Task: estimate the mBEEF result for chalcopyrite ZnGeSb2 (space group I-42d).
Answer: calculated band gap 0.00 eV

Q: What does DFT-LDA give for Ga2AlB2P5 (space group Cm)?
A: The calculated largest Eg near the Fermi energy is 0.670 eV and the calculated HOMO-LUMO gap is 0.670 eV.